Al3Hf in I4/mmm, interstitial Hf, D022 structure; RPBE (remark: the same calculation in r2SCAN missed its lab check on diffusion in compounds; its lowest form is Hf on Al's site plus Al interstitial; a lower path may exist); saddle-point energy relative to the unreconstructed defect (along c) 1.11 eV